TiNiAl<sub>2</sub> in P4/mmm, tetragonal by r2SCAN → mean atomic volume 14.0 Å^3/atom
LiIrSSe in R3m, rhombohedral by MACE-MPA-0 (machine-learned potential) → mean atomic volume 21.8 Å^3/atom